Computed values

Formula, Symmetry, Theory, Calculated minimum direct band gap [eV]
Cd3Hg2S5, Imm2, GW (G0W0@r2SCAN), 1.120